Within DD-PBE0 on HSE06 geometries, the Nb-Sc pair (Nb_Zr–Sc_Zr) in baddeleyite (ZrO2) (charge -1, spin 1/2, about C1 symmetry, nucleus: Zr with 7 O at 2.04 to 2.29 Å, 3.41 Å from the atom with the most spin) (remark: hardly checked against measurements for such a metal; the isotropic part lacks core polarization) is found to have an axial ⁹¹Zr hyperfine coupling b (A∥ = a + 2b) of 0.69 MHz.